DFT results

compound & space group & system & method & result \\
\hline
Zr3NbGa2C2 (zirconium niobium gallium carbide) & P3m1, #156 & on the lattice of Zr3NbAl2C2 & HSEsol & DOS within ~0.2 eV of EF 0.248 states/eV per atom \\
Ta-Au compound Ta4Au & Fmmm, #69 & - & HSE06 hybrid DFT & DOS within ~0.2 eV of EF 0.700 states/eV per atom \\
WTiSi2 & P4mm & - & LAK & DOS within ~0.2 eV of EF 0.426 states/eV per atom; mean Fermi speed 5.808 10⁵ m/s \\
Y2Ni2Te & P-6m2 & +2% biaxial strain in the (0001) plane & HSEsol+SOC & DOS within ~0.2 eV of EF 0.608 states/eV per atom; energy difference ΔE with respect to the unstrained lattice 6.230 meV atom⁻¹; avg. in-plane stress (+ = tension) 2.745 GPa \\
Mo-Rh-Al compound Mo2RhAl & Pmmm, #47 & - & vdW-DF-C09 & DOS within ~0.2 eV of EF 0.592 states/eV per atom; mean Fermi speed 4.136 10⁵ m/s \\
delafossite PdCoO2 & - & +0.8% biaxial strain in the (10-10) plane & DFT (PBEsol) & DOS within ~0.2 eV of EF 0.177 states/eV per atom; mean Fermi speed 4.891 10⁵ m/s; energy difference ΔE with respect to the unstrained lattice 1.846 meV atom⁻¹; avg. in-plane stress (+ = tension) 3.684 GPa \\
Zr2TaSiC4 & P3m1, #156 & +3% biaxial strain in the (11-20) plane & AM05 & DOS within ~0.2 eV of EF 0.410 states/eV per atom \\
Y3N2 & P-3m1 & - & DFT-LDA & DOS within ~0.2 eV of EF 0.422 states/eV per atom \\
PdAuZn & I4mm & - & r2SCAN meta-GGA & DOS within ~0.2 eV of EF 0.288 states/eV per atom; mean Fermi speed 9.148 10⁵ m/s \\
ZnAl2B6 (zinc aluminum boride) & P6/mmm, #191 & - & optB86b-vdW & DOS within ~0.2 eV of EF 0.103 states/eV per atom \\
HfGaGe & Imma & - & DFT (PBEsol) & DOS within ~0.2 eV of EF 0.572 states/eV per atom; direction-averaged Drude plasma frequency 5.109 eV; ρ0λ averaged over transport directions 10.27 10⁻¹⁶ Ω m² \\
Ti2TaVGe2 (titanium tantalum vanadium germanide) & P-4m2, #115 & on the lattice of Ti2ZrVGe2 & DFT (PBEsol) & DOS within ~0.2 eV of EF 0.577 states/eV per atom \\